Task: estimate the HSE06 hybrid DFT result for Ru on Zn's site in MgZn3Se4 [P-43m] (an ordered alloy).
Answer: distance from the Ru atom to its nearest neighbour, Se (charge +2) 2.36 Å, displacement of the Ru atom from the lattice site (charge +2) 0.02 Å, distance from the Ru atom to its nearest neighbour, Se (charge +1) 2.40 Å, displacement of the Ru atom from the lattice site (charge +1) 0.10 Å, distance from the Ru atom to its nearest neighbour, Se (charge 0) 2.53 Å and displacement of the Ru atom from the lattice site (charge 0) 0.00 Å